Simulation summary

* KAuIn2SeS3 (P3m1): r2SCAN+rVV10 density 5.47 g/cm³, E_hull (compound itself excluded from the hull) 38 meV per atom, E_coh per atom 3.54 eV atom⁻¹
* CsSr2LaMg8Al8N16 (I4/m): r2SCAN density 3.99 g/cm³, E_hull (compound itself excluded from the hull) 43 meV per atom, E_coh per atom 4.74 eV atom⁻¹
* Nb5Sb4 (I4/m): r2SCAN density 8.18 g/cm³, E_hull (compound itself excluded from the hull) -24 meV per atom, E_coh per atom 5.07 eV atom⁻¹, density of states at the Fermi level 0.46 per eV per atom; vs experiment: density 8.17 g/cm³
* MnAl7Nb8O31F (Pm): r2SCAN0 density 4.41 g/cm³